Simulation summary

With a mean-field microkinetic model on optB88-vdW//rev-vdW-DF2 (worse than guessing on published processes), we obtain for thermal ALD of Co on Co(0001) from Co(tmeda)Cl2, then HCOOH (doses: 10 Pa for 2 s then 100 Pa for 10 s, with 5 s purges, tmeda: tetramethylethylenediamine) (remark: this model missed its lab check; the model has no sink for the precursor's carbon, so any that stays limits growth; no growth of Co, with solid C favoured; that may be false, as this functional puts deposition too far uphill) a net Co loading per cycle at T = 100 °C of 0.00 atoms/nm².
Calculations on thermal ALD of CoSi on Co/Si-terminated CoSi(100) from CoCp2, then SiH3N(CH3)2 (doses: 10 Pa for 2 s then 100 Pa for 10 s, with 5 s purges) with a mean-field microkinetic model on rev-vdW-DF2 (worse than guessing on published processes) (remark: this model missed its lab check; growth from the precursor alone may be false; the model has no sink for the precursor's carbon, so any that stays limits growth; no growth of CoSi, with solid C favoured; that may be false, as this functional puts deposition too far uphill; not yet steady) yield a net Co loading per cycle at T = 300 °C of 0.00 atoms/nm² and a net Si loading per cycle at T = 300 °C of 0.0075 atoms/nm².